Simulation summary

r2SCAN meta-GGA gives Ta4V4Pd [Cm] an avg. distance from Ta to its 8 NNs of 2.753 Å and an avg. distance from V to its 8 NNs of 2.693 Å.